Crystal & System & Functional & Remark & Result \\
\hline
octafluorocyclobutane adsorbed on α-quartz SiO2(0001) with 9.7 geminal silanols per nm² & coverage 0.70 per nm², intact & rev-vdW-DF2//r2SCAN+rVV10 & the same calculation in r2SCAN+rVV10 missed its lab check & E_ad (negative values indicate attraction to the surface) -0.25 eV \\
amorphous In-Ga-Zn oxide (In:Ga:Zn = 2:1:2) & O atom (bonded to 2 In and 1 Zn; 3.25 Å from the defect) at an O vacancy holding one H (charge +1; as H on metal; the missing O was bonded to 3 In and 1 Zn; nearest metals Zn at 1.8 Å, In at 2.2 Å, In at 2.4 Å, In at 2.6 Å and In at 3.2 Å) & HSE06 on r2SCAN geometries & such values missed their lab check; a learned potential made the glass & nuclear quadrupole coupling constant C_Q of ¹⁷O 3.80 MHz \\
bond cleavage in isolated TaO(NH2)2⁻ giving TaO(NH2)⁻ + NH2 & - & ωB97M-V//ωB97X-D3(BJ) & not checked against measurements & energy of dissociation at 0 K 4.38 eV \\
pristine Mo(110) & MoCl5 adsorbed on a full inhibitor layer of pentanenitrile (bound by BuCN → C5H8N* + ½ H2; 2.6 per nm²), 1.54 nm² of surface per supercell & optB88-vdW//r2SCAN+rVV10 & not checked against measurements & molecular adsorption energy (negative if bound) -1.90 eV \\